Calculated properties

ScRu<sub>2</sub>Si (P4/mmm), Ru-99 Moessbauer spectrometry
functional: r²SCAN
Ru isomer shift relative to Ru metal: -0.39 mm/s
Ru Mössbauer quadrupole coupling constant e²qQ: -0.38 mm/s
V<sub>zz</sub>(Ru): -4.88 ×10²¹ V/m²
asymmetry parameter of the electric field gradient at Ru: 0.11